Simulation summary

* Ba<sub>6</sub>Sc<sub>2</sub>Al<sub>4</sub>O<sub>15</sub> [P2/c], at a temperature of 300 K: r²SCAN lattice thermal conductivity (k<sub>L</sub>) 1.9 W/m-K, lattice thermal conductivity κ<sub>pure</sub> of isotopically pure material 1.9 W/m-K, phonon thermal conductivity for a grain size of 100 nm 1.5 W/m-K, lattice heat diffusivity 0.87 mm²/s, constant-volume volumetric heat capacity ρc_v 2.17 MJ/(m³ K), heat-capacity-weighted anharmonic linewidth (% of frequency) 3.7
* CaY<sub>2</sub>F<sub>8</sub> [Fmm2]: HSE ε<sub>∞</sub> 2.15, refractive index 1.47, linear birefringence 0.029, below-gap reflectance 0.036, optical polarizability 10.6 Å³ per formula unit
* Zr3WN6 [Cmc21], at 300 K: r²SCAN lattice thermal conductivity (k<sub>L</sub>) 6.5 W/m-K, lattice thermal conductivity κ<sub>pure</sub> of isotopically pure material 6.5 W/m-K, phonon thermal conductivity for a grain size of 100 nm 4.2 W/m-K, lattice heat diffusivity 2.7 mm²/s, constant-volume volumetric heat capacity ρc_v 2.43 MJ/(m³ K), heat-capacity-weighted anharmonic linewidth (% of frequency) 1.7
* Na<sub>3</sub>AuS<sub>2</sub> [R-3c]: r²SCAN rms vibrational amplitude of sodium along a single axis at T = 0 K 0.072 Å, rms vibrational amplitude of gold along a single axis at T = 0 K 0.039 Å, rms vibrational amplitude of sulfur along a single axis at T = 0 K 0.058 Å
* Zr<sub>2</sub>Zn [I4/mmm]: r²SCAN (remark: without LO-TO splitting) highest optical phonon frequency at Γ 202 cm⁻¹
* BaLaON [Pca2<sub>1</sub>]: r²SCAN (remark: signs depend on the cell's orientation) bare electronic contribution to r<sub>33</sub> 2.89 pm/V, bare electronic contribution to r<sub>13</sub> -2.07 pm/V, bare electronic contribution to r<sub>23</sub> -1.85 pm/V, bare electronic contribution to r<sub>51</sub> -2.10 pm/V, bare electronic contribution to r<sub>42</sub> -1.76 pm/V
* Ta<sub>8</sub>W [I4/mmm]: r²SCAN unscreened plasma frequency 6.9 eV, root-mean-square Fermi velocity 0.55 ×10⁶ m/s, ω<sub>log</sub> 13 meV, coupling-weighted RMS phonon energy 15 meV, EPC constant λ × second moment of the phonon energy ⟨ω²⟩ 170 meV², λ-weighted median phonon energy 14 meV
* CsAu<sub>3</sub>Se<sub>2</sub> [P-3m1], holes: HSE06 + spin-orbit coupling Seebeck coefficient at 300 K and a carrier concentration of 1e+18 cm⁻³ 461 uV/K, Seebeck coefficient at 300 K and a carrier concentration of 1e+19 cm⁻³ 272 uV/K, Seebeck coefficient at 300 K and a carrier concentration of 1e+20 cm⁻³ 123 uV/K, Seebeck coefficient at 300 K and a carrier concentration of 1e+21 cm⁻³ 32 uV/K
* Sc<sub>4</sub>Se<sub>5</sub>S [C2/m], at a temperature of 300 K: r²SCAN lattice contribution to the thermal conductivity parallel to a 3.0 W/m-K, κ<sub>lat</sub> (b axis) 5.6 W/m-K, lattice part of the thermal conductivity along c 2.0 W/m-K
* SrSn<sub>3</sub>Se<sub>4</sub> [Pm]: r²SCAN+rVV10 upper limit on the depth of the polar energy well 14.8 meV/atom, energy difference ΔE (non-polar reference minus polar structure) 14.8 meV/atom
* BaSrInNbO<sub>6</sub> [F-43m]: HSE ε<sub>∞</sub> 4.18, refractive index 2.04, linear birefringence 0.000, below-gap reflectance 0.118, optical polarizability 17.2 Å³ per formula unit
* Gd<sub>3</sub>AuO<sub>6</sub> [P-1]: r²SCAN E<sub>hull</sub> 0.0 meV/atom, E<sub>coh</sub> 6.16 eV/atom, ρ 9.01 g/cm^3, E<sub>form</sub> (SOC) -2.914 eV/atom
* K<sub>2</sub>Zn<sub>4</sub>Mn<sub>2</sub>Si<sub>4</sub>O<sub>15</sub> [Imm2], at a temperature of 300 K: r²SCAN+U a-axis κ<sub>ph</sub> within one 100 nm crystallite 1.1 W/m-K, intragrain lattice thermal conductivity along b for a grain size of 100 nm 0.91 W/m-K, intragranular κ<sub>lat</sub> along the c axis (grain size 100 nm) 1.3 W/m-K
* Al<sub>5</sub>Sb<sub>3</sub>Te<sub>3</sub> [Pmm2], at a temperature of 600 K: r²SCAN+rVV10 a-axis κ<sub>ph</sub> within one 100 nm crystallite 4.0 W/m-K, intragrain lattice thermal conductivity along b for a grain size of 100 nm 1.6 W/m-K, intragranular κ<sub>lat</sub> along the c axis (grain size 100 nm) 2.0 W/m-K
* Cu2CdGeTeS3 [Cm]: r²SCAN + spin-orbit coupling (remark: The undoped crystal's own electrons and holes change the coefficient by 10 μV/K or more up to 10¹⁸ per cm³ at 600 K and up to 10¹⁹ at 900 K, and the second set's often at heavier doping and lower temperature too. Those values, of which some even have their sign reversed, hang on the gap, and on giving electrons and holes the same relaxation time. r2SCAN usually makes a gap too narrow. HSE06 gives these bands a gap of 1.17 eV) ratio of electrical conductivity to relaxation time along the highest-conductivity axis at 300 K without doping 0.00013 ×10¹⁸ per Ω m s, ratio of electrical conductivity to relaxation time along the highest-conductivity axis at 600 K without doping 0.046 ×10¹⁸ per Ω m s, ratio of electrical conductivity to relaxation time along the highest-conductivity axis at 900 K without doping 0.43 ×10¹⁸ per Ω m s, second-highest principal conductivity over scattering time at 300 K without doping 0.00012 ×10¹⁸ per Ω m s, second-highest principal conductivity over scattering time at 600 K without doping 0.044 ×10¹⁸ per Ω m s, second-highest principal conductivity over scattering time at 900 K without doping 0.39 ×10¹⁸ per Ω m s
* ZnGeP<sub>2</sub> [P-4m2]: r²SCAN highest polar longitudinal optical phonon frequency 399 cm⁻¹
* NaAgO [I4/mmm]: r²SCAN low-frequency dielectric constant 6.2
* corundum-type In<sub>2</sub>O<sub>3</sub>: r²SCAN temperature coefficient of the valence band edge at 300 K (fixed lattice) 0.34 meV/K, fixed-lattice zero-point renormalisation of the valence band edge 228 meV, VBM renormalization at 300 K without thermal expansion 285 meV
* Hf3Pd4As4 [Pm], electrons: r²SCAN + spin-orbit coupling (remark: The undoped crystal's own electrons and holes change the coefficient by 10 μV/K or more up to 10²⁰ per cm³ at 300 K, up to 10²¹ at 600 K and up to 10²¹ at 900 K, and the second set's often at heavier doping and lower temperature too. Those values, of which some even have their sign reversed, hang on the overlap, and on giving electrons and holes the same relaxation time. r2SCAN can close a real gap. HSE06 gives these bands no gap) Seebeck coefficient at 300 K and a carrier concentration of 1e+18 cm⁻³ -15 uV/K, Seebeck coefficient at 300 K and a carrier concentration of 1e+19 cm⁻³ -15 uV/K, Seebeck coefficient at 300 K and a carrier concentration of 1e+20 cm⁻³ -19 uV/K, Seebeck coefficient at 300 K and a carrier concentration of 1e+21 cm⁻³ -23 uV/K
* quartz-type BPO<sub>4</sub> [P3<sub>1</sub>21], at a temperature of 600 K: r²SCAN 50% quantile of the κ<sub>L</sub>-weighted phonon frequency distribution 115 cm⁻¹, 90% quantile of the κ<sub>L</sub>-weighted phonon frequency distribution 367 cm⁻¹
* SrMgB2O5 [P21/c]: r²SCAN average vibrational frequency of the strontium atoms 136 cm⁻¹, average vibrational frequency of the magnesium atoms 347 cm⁻¹, average vibrational frequency of the boron atoms 909 cm⁻¹, average vibrational frequency of the oxygen atoms 505 cm⁻¹
* Ag<sub>3</sub>Sc<sub>3</sub>ZrS<sub>8</sub> [R-3m]: r²SCAN + spin-orbit coupling Seebeck coefficient at zero doping and 900 K with 1/τ(E) ∝ DOS(E) 362 uV/K
* CdO [F-43m]: r²SCAN frequency of the most intense Raman mode 339 cm⁻¹
* perovskite CaTcO<sub>3</sub>, at a temperature of 300 K: r²SCAN phonon frequency below which 50% of the heat is carried for a grain size of 100 nm 107 cm⁻¹, phonon frequency below which 90% of the heat is carried for a grain size of 100 nm 319 cm⁻¹
* La<sub>2</sub>Zr<sub>2</sub>O<sub>5</sub>S<sub>2</sub> [I4/mmm], at a temperature of 300 K: r²SCAN 50% quantile of the κ<sub>L</sub>-weighted phonon frequency distribution 62 cm⁻¹, 90% quantile of the κ<sub>L</sub>-weighted phonon frequency distribution 226 cm⁻¹
* MnAs<sub>2</sub>O<sub>6</sub> [P-31m]: r²SCAN+U E<sub>hull</sub> 0.0 meV/atom, ρ 5.29 g/cm^3
* half-Heusler LiMgBi [F-43m], at 300 K: r²SCAN+rVV10 median mean free path Λ of thermal energy carriers 120 nm, median group velocity of heat-carrying phonons 2.0 km/s, median phonon scattering time for heat-carrying modes 49 ps
* CaMg<sub>5</sub>Bi<sub>4</sub> [P-3m1]: r²SCAN+rVV10 vibrational Helmholtz energy A<sub>vib</sub> at 50 K 24 meV/atom, vibrational Helmholtz energy A<sub>vib</sub> at 100 K 18 meV/atom, vibrational Helmholtz energy A<sub>vib</sub> at 200 K -7 meV/atom, vibrational Helmholtz energy A<sub>vib</sub> at 298 K -44 meV/atom, vibrational Helmholtz energy A<sub>vib</sub> at 600 K -199 meV/atom, vibrational Helmholtz energy A<sub>vib</sub> at 1000 K -465 meV/atom
* SrAu3Ge [P4/nmm]: r²SCAN superconducting critical temperature T<sub>c</sub> at μ* = 0.10 4.8 K, superconducting critical temperature T<sub>c</sub> at μ* = 0.16 3.5 K
* TiVO<sub>4</sub> [Cm]: r²SCAN+U calculated lowest direct bandgap 1.24 eV
* Zn<sub>2</sub>SnSiAs<sub>4</sub> [I-42m], at a temperature of 600 K: r²SCAN cubic anharmonicity of the forces at classical thermal amplitudes as a percentage of the harmonic term 24, % of heat-carrying phonon scattering from 4ph processes 18, coherence contribution to lattice thermal conductivity in percent 2
* CeSe2Br2 [C2/m, #12], 300 K: r²SCAN+rVV10 cubic anharmonicity of the forces at classical thermal amplitudes as a percentage of the harmonic term 21, % of heat-carrying phonon scattering from 4ph processes 21, coherence contribution to lattice thermal conductivity in percent 13